Computed values

r2SCAN+D3(BJ) run on In3Te4 [R-3m], Ga substituting for In (site 1 of 2), 1 in 12 finished: density of states N(E) averaged over approximately E_F ± 0.4 eV = 0.213 states/eV per atom
r2SCAN+D3(BJ) run on ScSb3Se6 [P1, no. 1], neutral selenium antisite on the antimony site (Se_Sb) (site 2 of 3), 30-atom supercell, referenced to the pure elements (remark: doubtful: it includes the strain energy of another functional's geometry) finished: ΔE_f = 1.66 eV